Simulation summary

r2SCAN meta-GGA predicts that tetragonal Pt₂AgH₂ in I4/mmm has a formation energy of 0.1 eV/atom.
PET-MAD corrected by r2SCAN, by classical dynamics gives LuAG (Lu₃Al₅O₁₂) (element: O, temperature: 1500, vacancies: 2) a log10 of O's tracer diffusion coefficient (or its upper limit) at 1500 K with 2% of its sites empty, in dynamics under a potential corrected by DFT of -7.12 cm²/s, a log10 of O's ionic conductivity (or its upper limit) at 1500 K with 2% of its sites empty, in dynamics under a potential corrected by DFT of -1.66 S/cm and an activation energy of O's diffusion with 2% of its sites empty, in dynamics under a potential corrected by DFT of 0.80 eV.
r2SCAN meta-GGA gives tetragonal Ti₂CuSi₂ in P4/mbm a net magnetic moment of 0.0 μB/atom.
r2SCAN with spin-orbit coupling gives tetragonal ordered CdTe₀.₂₅Se₀.₇₅ in I4̄2m a split-off energy of the valence edge in r2SCAN of 0.494 eV, a spin splitting at the valence edge in r2SCAN of 0.000 meV, a spin splitting at the conduction edge in r2SCAN of 0.000 meV, a linear coefficient of the conduction edge's spin splitting in r2SCAN of 0.00 eV Å and a share of Rashba's pattern in the conduction edge's spins in r2SCAN of 0.00 %.
HSE06 hybrid DFT gives LaAgTiO4 in P4/nmm a calculated least direct gap of 3.32 eV.
r2SCAN meta-GGA gives the (211) surface plane of cubic YMgCu₄ in F4̄3m a surface energy of 1.5 J/m2.
the study of a defect (r2SCAN, along one configuration coordinate) gives an Ir dopant on a Cu site in monoclinic Cu₃In₂GaSe₆ in C2 a width of the defect's emission band at half its height, at 300 K of 0.28 eV and a defect's Huang-Rhys factor of 24.4.
r2SCAN meta-GGA predicts that tetragonal Li₈YMg₄₈Sc₇O₆₄ in I4/mmm has a density of 3.64 g/cm³, an energy above competing phases of 29 meV/atom and a cohesive energy of 5.43 eV/atom.
G0W0 with spin-orbit coupling predicts that monoclinic BiSb₃Se₆ in P2₁/m has a calculated band gap of 0.7 eV.
r2SCAN meta-GGA gives triclinic Cd₁₆Be₇RhO₂₄ in P1 a shear modulus of 36 GPa and a Young's modulus of 99 GPa.
r2SCAN meta-GGA gives the (041) surface plane of orthorhombic Sc₂ZnN in Cmcm a surface energy of 1.8 J/m2.
r2SCAN+rVV10 predicts that orthorhombic Ho₂Se₃ in Fddd has a density of 6.76 g/cm³ and an energy above competing phases of -74 meV/atom.
r2SCAN+rVV10 predicts that monoclinic In₂GeI₈ in C2/m has a density of 4.79 g/cm³, an energy above competing phases of 30 meV/atom and a cohesive energy of 2.41 eV/atom.
r2SCAN meta-GGA gives the He interstitial in tetragonal Ti₂As in I4/mmm a binding energy of one added He atom of -3.22 eV, a volume that one added He atom takes up of 8.7 Å³ and a change of the cell's net moment with one He atom added of 0.00 μB.
the study of a defect (r2SCAN, along one configuration coordinate) predicts that Cr on In's site in Cu2ZnIn2S5 in Cm has a width of the defect's emission band at half its height, at 300 K of 0.21 eV and a defect's Huang-Rhys factor of 6.1.
GGA-PBEsol gives orthorhombic HfGe in Pnma a volume of 18 Å³/atom.